DFT results

Compound  Space group  System  experiment  Theory  Result
RuP4  C2/c  -  RuP4 (r, CdP4 type, P21/c): band gap 0.38 eV (powder, 300 to 500 K, thermal gap, twice the resistivity activation energy, resistivity vs temperature)  r²SCAN  computed band gap 0.98 eV
RbAgPuSeS2  P21/m  -  -  r²SCAN+rVV10  formation energy -1.36 eV per atom
Y2FeO5  Pnma  -  -  HSE06  computed band gap 0.69 eV
SrLaAsTe  R3m  -  -  r²SCAN+rVV10  energy above hull 73 meV/atom; cohesive energy 4.80 eV/atom; density 5.39 g/cm³; formation energy with spin-orbit coupling -1.862 eV/atom
K2CoWO2(PO4)2  P41212  -  -  r²SCAN+U  mean electron effective mass 16.00 electron masses
EuNiAs2  Cmcm  -  -  r²SCAN  computed band gap 0.00 eV
CaCoSn2  Cmcm  -  -  r²SCAN  volume 21.3 Å³ per atom
Cs3WS4  Pnma  -  -  r²SCAN+rVV10  mean Bader charge (Cs) 0.81 e; mean Bader charge (W) 1.67 e; mean Bader charge (S) -1.02 e
ordered Ba0.5Sr0.5SeO4  R-3  -  -  r²SCAN  bulk over shear modulus 2.32; longitudinal sound speed 3.99 km/s; transverse sound speed 2.09 km/s; mean sound speed 2.33 km/s; Debye temperature 277 K; minimum lattice thermal conductivity 0.72 W/(m K)
PdSn(BO3)2  P-1  119Sn Mössbauer spectrum  -  r²SCAN  isomer shift against CaSnO3 or SnO2 (Sn) 0.06 mm/s; quadrupole splitting (Sn) 1.40 mm/s; field gradient Vzz (Sn) -16.7 ×10²¹ V/m²; field gradient's asymmetry (Sn) 0.27
K2Ni2PuS4  C2/m  -  -  r²SCAN  mean Bader charge (K) 0.81 e; mean Bader charge (Ni) 0.52 e; mean Bader charge (Pu) 1.79 e; mean Bader charge (S) -1.12 e
ordered Cs0.5Rb0.125K0.375Cl  R-3m  -  -  HSE06  computed band gap with spin-orbit coupling 6.26 eV